Calculated properties

| formula | symmetry | case | theory | remark | result |
|---|---|---|---|---|---|
| ZrN | Fm-3m | under uniaxial tension along [111], all other stress components relaxed | RPBE | - | tensile Cauchy stress σ at a strain of 1% 2.99 GPa; tensile Cauchy stress σ at a strain of 2.5% 7.46 GPa; tensile Cauchy stress σ at a strain of 5% 14.8 GPa; tensile Cauchy stress σ at a strain of 7.5% 22.1 GPa; tensile Cauchy stress σ at a strain of 10% 29.3 GPa; tensile Cauchy stress σ at a strain of 12.5% 36.1 GPa |
| BAs | F-43m | under uniaxial strain perpendicular to (110), in-plane lattice parameters fixed | PBEsol | - | tensile Cauchy stress σ at a strain of 1.2% 3.76 GPa; tensile Cauchy stress σ at a strain of 3% 8.84 GPa; tensile Cauchy stress σ at a strain of 6% 16.1 GPa; tensile Cauchy stress σ at a strain of 9% 21.9 GPa; tensile Cauchy stress σ at a strain of 12% 26.3 GPa; tensile Cauchy stress σ at a strain of 15% 29.6 GPa |
| CdSe | F-43m | under uniaxial tension along [110], all other stress components relaxed | RPBE | - | tensile Cauchy stress σ at a strain of 30% 5.54 GPa; tensile Cauchy stress σ at a strain of 32.5% 5.41 GPa |
| NaCl | Fm-3m | in tension along [110], other stresses relaxed | RPBE | past the first instability in r2SCAN | tensile Cauchy stress σ at a strain of 25% 3.50 GPa; tensile Cauchy stress σ at a strain of 27.5% 3.49 GPa; tensile Cauchy stress σ at a strain of 30% 3.43 GPa; tensile Cauchy stress σ at a strain of 32.5% 3.37 GPa |